Calculations on a Zr atom (bonded to 6 O at 2.01 to 2.34 Å; 2.2 Å from the defect's centre; 3.1 Å into the amorphous Hf0.5Zr0.5O2 from the SiO2/Hf0.5Zr0.5O2 interface nearest the channel's lower face) at an O vacancy (charge 0; 0.9 Å into the amorphous Hf0.5Zr0.5O2 from the SiO2/Hf0.5Zr0.5O2 interface nearest the channel's lower face) in a stack of Hf0.5Zr0.5O2/SiO2 on Si(001) with r2SCAN ΔSCF on HSE06 geometries (remark: atoms' shifts narrowly missed their lab check; one small model of the interface; a final state kept from drawing electrons into an empty level) yield a Zr 3d binding energy shift relative to the average inside the defect-free amorphous Hf0.5Zr0.5O2 of -0.10 eV.
With r2SCAN ΔSCF, we obtain for Zr(In)–O(i) in cubic In2O3 (charge -1, on the In site with 6 O at 2.13 to 2.23 Å, atom: Zr with 7 O at 2.02 to 2.37 Å, part of the defect) (remark: such values missed their lab check, which had only other elements) a Zr 3d XPS chemical shift vs. Zr on the In site (q = +1) of -1.10 eV, an initial-state component of the Zr 3d XPS chemical shift, referenced to zirconium substituting for indium in the +1 charge state of -1.09 eV and a final-state contribution to the Zr 3d core-level shift relative to Zr on the In site in charge state +1 of -0.01 eV.
Calculations on C(N)–Zr(Al) in 2H-AlN (charge 0, atom: Zr with 1 C at 2.04 Å and 4 N at 2.07 to 2.92 Å, part of the defect) with PBEsol ΔSCF on r2SCAN geometries (remark: such values missed their lab check, which had only other elements) yield a Zr 3d XPS chemical shift vs. Zr on the Al site (q = +1) of -1.35 eV.
With r2SCAN ΔSCF, we obtain for Al on La's site next to Zr on La's site in hexagonal La2O3 (P-3m1) (charge +1, atom: Zr with 6 O at 2.11 to 2.22 Å, part of the defect) (remark: such values missed their lab check, which had only other elements) a Zr 3d XPS chemical shift vs. Zr on the La site (q = +1) of 0.00 eV, an initial-state component of the Zr 3d XPS chemical shift, referenced to zirconium substituting for lanthanum in the +1 charge state of -0.10 eV and a final-state contribution to the Zr 3d core-level shift relative to Zr on the La site in charge state +1 of 0.10 eV.
With HSE06 ΔSCF, we obtain for a Zr atom (bonded to 6 O at 1.97 to 2.48 Å; 2.2 Å from the defect's centre; 1.5 Å into the orthorhombic Hf0.5Zr0.5O2 from the interface) at an O vacancy with added 2 H (charge +4; 0.7 Å into the amorphous SiO2 from the interface) in a stack of orthorhombic Hf0.5Zr0.5O2(100) film on an amorphous SiO2 substrate (remark: atoms' shifts narrowly missed their lab check; one small model of the interface; the alloy is an ordered stand-in; the passivant doesn't stay bonded at the defect) a Zr 3d core-level binding energy shift, referenced to the mean line inside orthorhombic Hf0.5Zr0.5O2 without the defect of 1.58 eV.